Simulation summary

[rev-vdW-DF2] K2SnGeF6 (Pm): theoretical density = 3.30 g/cc, energy relative to the most stable decomposition products = 14 meV/atom
[DFT-r2SCAN] monoclinic NiLi₂B₃ (P2₁/m), no spin: theoretical density = 2.99 g/cc, crystal binding energy relative to isolated atoms = 4.50 eV atom⁻¹, N(E_F) = 0.244 per eV per atom
[DFT-r2SCAN] monoclinic RuWV₂P₄ (P2₁): theoretical density = 7.77 g/cc, crystal binding energy relative to isolated atoms = 5.32 eV atom⁻¹, N(E_F) = 0.475 per eV per atom
[r2SCAN+U] rhombohedral CrInO₃ (R3c): theoretical density = 6.48 g/cc, energy relative to the most stable decomposition products = 43 meV/atom
[DFT-r2SCAN] AgC4N3 (Ima2): theoretical density = 2.57 g/cc, energy relative to the most stable decomposition products = 507 meV/atom, crystal binding energy relative to isolated atoms = 5.46 eV atom⁻¹
[DFT-r2SCAN] orthorhombic Cu₆BaO₈ (Cmmm): theoretical density = 5.72 g/cc, crystal binding energy relative to isolated atoms = 4.23 eV atom⁻¹, N(E_F) = 0.228 per eV per atom
[r2SCAN+D3] monoclinic AgTe₂I (P2₁/c): theoretical density = 6.03 g/cc, energy relative to the most stable decomposition products = -6 meV/atom
[DFT-r2SCAN] tetragonal Hg₂Pd₃Na₃ (I-42d): theoretical density = 8.94 g/cc, energy relative to the most stable decomposition products = 0 meV/atom, crystal binding energy relative to isolated atoms = 2.27 eV atom⁻¹, N(E_F) = 0.22 per eV per atom
[r2SCAN+rVV10] Cs2HfF6 (P-3m1): theoretical density = 5.48 g/cc, energy relative to the most stable decomposition products = -40 meV/atom, crystal binding energy relative to isolated atoms = 5.27 eV atom⁻¹
[DFT-PBE] cubic BaSi₂: theoretical density = 4.18 g/cc, energy relative to the most stable decomposition products = 7 meV/atom, crystal binding energy relative to isolated atoms = 4.04 eV atom⁻¹, N(E_F) = 0.054 per eV per atom [experiment: BaSi2 (orthorhombic BaSi2 type, Pnma): density = 3.54 g/cm³]
[DFT-r2SCAN] tetragonal Ni₅Fe₄Ge₃ (P4/mmm): theoretical density = 8.81 g/cc, energy relative to the most stable decomposition products = 35 meV/atom, crystal binding energy relative to isolated atoms = 4.61 eV atom⁻¹, N(E_F) = 0.42 per eV per atom
[DFT-r2SCAN] hexagonal Pt₃V₂Hf₃C (P6₃/mcm): theoretical density = 14.60 g/cc, energy relative to the most stable decomposition products = 100 meV/atom, crystal binding energy relative to isolated atoms = 6.80 eV atom⁻¹, N(E_F) = 0.91 per eV per atom
[DFT-PBE] hexagonal InPdCe (P-62m): theoretical density = 8.60 g/cc, energy relative to the most stable decomposition products = -53 meV/atom, crystal binding energy relative to isolated atoms = 4.19 eV atom⁻¹, N(E_F) = 1.90 per eV per atom [experiment: density = 8.605 g/cm³ (Fe2P type)]
[DFT-r2SCAN] Y2ZnGe (Cmcm): theoretical density = 5.96 g/cc, crystal binding energy relative to isolated atoms = 3.97 eV atom⁻¹, N(E_F) = 0.542 per eV per atom
[r2SCAN+rVV10] tetragonal CrSrSiS₄ (I-4): theoretical density = 3.13 g/cc, energy relative to the most stable decomposition products = 52 meV/atom, crystal binding energy relative to isolated atoms = 4.59 eV atom⁻¹
[DFT-r2SCAN] KAg4AsO4 (F-43m): theoretical density = 6.04 g/cc, energy relative to the most stable decomposition products = 104 meV/atom, crystal binding energy relative to isolated atoms = 3.47 eV atom⁻¹
[DFT-PBE] orthorhombic CuDy₂RbSe₄ (Cmcm): theoretical density = 6.13 g/cc, energy relative to the most stable decomposition products = -14 meV/atom
[DFT-PBE] SrIn2AsP (P-3m1): theoretical density = 5.00 g/cc, energy relative to the most stable decomposition products = 5 meV/atom, crystal binding energy relative to isolated atoms = 3.15 eV atom⁻¹, N(E_F) = 0.002 per eV per atom
[DFT-r2SCAN] orthorhombic FeNaF₄ (Cmc2₁): theoretical density = 3.21 g/cc, energy relative to the most stable decomposition products = 6 meV/atom, crystal binding energy relative to isolated atoms = 4.31 eV atom⁻¹ [experiment: FeNaF4 (NaNbO2F2 type, P21/c): density = 3.28 g/cm³ (single crystal, measured density)]
[DFT-r2SCAN] Ti2VC2 (Fddd): theoretical density = 4.96 g/cc, energy relative to the most stable decomposition products = 34 meV/atom, crystal binding energy relative to isolated atoms = 6.66 eV atom⁻¹, N(E_F) = 0.43 per eV per atom
[DFT-r2SCAN] trigonal Ni₃TeI₅ (P31m): theoretical density = 5.67 g/cc, crystal binding energy relative to isolated atoms = 2.73 eV atom⁻¹
[DFT-r2SCAN] tetragonal Ba₇Sb₂ (P4/mmm), no spin: theoretical density = 4.30 g/cc, crystal binding energy relative to isolated atoms = 2.84 eV atom⁻¹, N(E_F) = 0.803 per eV per atom
[r2SCAN+rVV10] monoclinic ordered Sc₂I₁.₅Cl₁.₅ (Cm): theoretical density = 3.77 g/cc, energy relative to the most stable decomposition products = 31 meV/atom, crystal binding energy relative to isolated atoms = 4.11 eV atom⁻¹
[r2SCAN+rVV10] trigonal ZnCN₂ (P3₁21): theoretical density = 3.15 g/cc, energy relative to the most stable decomposition products = 35 meV/atom, crystal binding energy relative to isolated atoms = 4.88 eV atom⁻¹
[r2SCAN+rVV10] AgInTe2 (Pma2): theoretical density = 5.91 g/cc, energy relative to the most stable decomposition products = 34 meV/atom, crystal binding energy relative to isolated atoms = 3.00 eV atom⁻¹, N(E_F) = 0.01 per eV per atom [experiment: AgInTe2 (I-42d): cohesive energy = 2.68 eV per atom (mass spectrometry); AgInTe2 (chalcopyrite, I-42d): density = 6.12 g/cm³ (X-ray)]
[r2SCAN+rVV10] monoclinic LiBe₂BO₃F₂ (C2): theoretical density = 2.43 g/cc, energy relative to the most stable decomposition products = 53 meV/atom, crystal binding energy relative to isolated atoms = 5.90 eV atom⁻¹
[DFT-r2SCAN] monoclinic IrMnCa₂O₆ (P2₁/c): theoretical density = 6.44 g/cc, energy relative to the most stable decomposition products = 31 meV/atom, crystal binding energy relative to isolated atoms = 5.39 eV atom⁻¹, N(E_F) = 0.10 per eV per atom
[DFT-r2SCAN] monoclinic AuLa₃O₆ (P2/m): theoretical density = 7.59 g/cc, energy relative to the most stable decomposition products = -20 meV/atom, crystal binding energy relative to isolated atoms = 6.14 eV atom⁻¹
[DFT-r2SCAN] tetragonal Ga₂Zr₂KTe₂ (I4/mmm): theoretical density = 5.87 g/cc, energy relative to the most stable decomposition products = 118 meV/atom, crystal binding energy relative to isolated atoms = 4.04 eV atom⁻¹, N(E_F) = 0.34 per eV per atom
[DFT-r2SCAN] hexagonal CuRbCN₂ (P6₃/mmc), no spin: theoretical density = 2.30 g/cc, crystal binding energy relative to isolated atoms = 4.51 eV atom⁻¹
[r2SCAN+rVV10] monoclinic SnBaS₂ (P2₁/c): theoretical density = 4.74 g/cc, crystal binding energy relative to isolated atoms = 4.45 eV atom⁻¹ [experiment: density = 4.65 g/cm³ (monoclinic, calculated from X-ray cell)]
[DFT-r2SCAN] monoclinic W₂LiBO₈ (P2₁): theoretical density = 6.01 g/cc, energy relative to the most stable decomposition products = 85 meV/atom, crystal binding energy relative to isolated atoms = 6.19 eV atom⁻¹